PBE run on CsCl-type LiAg [Pm-3m] finished: density of states within about 0.2 eV of the Fermi level = 0.292 states/eV per atom
PBE run on NiCuAl [I4mm, no. 107], (100)-oriented surface, 4.4 Å film (remark: doubtful) finished: density of states within about 0.2 eV of the Fermi level = 0.557 states/eV per atom
r2SCAN run on NbTiN2 [P-3m1, no. 164], (10-10)-oriented surface, 7.6 Å film finished: density of states within about 0.2 eV of the Fermi level = 0.550 states/eV per atom
PBE run on Pt2Mo-type VNi2 [Immm], (010) surface, 5.3 Å film finished: density of states within about 0.2 eV of the Fermi level = 1.466 states/eV per atom, spin polarisation near the Fermi level = 20.20 %, largest spin moment on one atom = 0.819 μB